cubic MoSI (F-43m) (temperature: 900, bands: hse06, carriers: electrons, doping: 19) was studied in phonons at Γ and the response to a field (r2SCAN), where its static permittivity, as AMSET was given it equals 8.8 and its polar phonon's effective energy equals 19 meV.

Within r2SCAN, orthorhombic BaRbSb (Pnma) is found to have a shear modulus of 6 GPa and a Young's modulus of 16 GPa.

Within r2SCAN, tetragonal Zn$_{3}$Ca$_{2}$Ba$_{2}$As$_{3}$F$_{5}$ (P4/nmm) is found to have a formation energy of -2.51 eV per atom.

rhombohedral Al$_{5}$La$_{9}$S$_{21}$ (R3) was studied in r2SCAN, where its electronic permittivity equals 6.07, its lowest optical vibration at Γ equals 40 cm⁻¹, its highest vibration at Γ, with the longitudinal shift equals 494 cm⁻¹ and its mean frequency of the polar vibrations equals 127 cm⁻¹.

Within r2SCAN, a (221) slab of orthorhombic Cu$_{2}$Ni$_{2}$MnGd (Cmmm) is found to have a work function of 3.74 eV.

Within Boltzmann equation in PET-OMat, on a structure that the potential relaxed and DFT didn't, tetragonal NiMgO$_{2}$ (P4/mmm) (temperature: 300, grain: 20) is found to have a mean lattice thermal conductivity in grains of 20 nm at 300 K by the Boltzmann equation in a learned potential of 9.18 W/(m K).

monoclinic Ir$_{2}$BaSi$_{2}$ (P2$_{1}$/c) was studied in r2SCAN, where its shear modulus equals 49 GPa and its Young's modulus equals 131 GPa.

Within r2SCAN, a (131) slab of monoclinic Zr$_{3}$HfMg$_{2}$N$_{6}$ (C2/m) is found to have a surface energy of 1.38 J/m².